alpha-aluminum(III) oxide, defect pair of Hf substituting for Al and Cl substituting for O, charge +1, spin 1/2, about C1 symmetry, nucleus: Al with 6 O at 1.84 to 2.00 Å, 3.48 Å from the atom with the most spin by DD-PBE0 on HSE06 geometries -> ²⁷Al nuclear quadrupole coupling constant (NQCC) -4.73 MHz, spin-up minus spin-down electron count in the atom's Voronoi cell 0.005 electrons
wurtzite aluminium nitride (space group P6_3mc, #186), defect pair of Zr substituting for Al and Y substituting for Al, charge -1, spin 1, about Cs symmetry, nucleus: Al with 4 N at 1.80 to 1.92 Å, 3.23 Å from the atom with the most spin, mean of 2 alike by r2SCAN on HSE06 geometries (remark: sensitive to the k-mesh) -> ²⁷Al nuclear quadrupole coupling constant (NQCC) -4.60 MHz, spin-up minus spin-down electron count in the atom's Voronoi cell 0.011 electrons